With revTPSS, we obtain for Sc6HO (P-31c) a volume of 17.9 Å³ per atom.
With r²SCAN+U, we obtain for SrBi3Fe3TiO12 (R3) a volume of 12.4 Å³ per atom.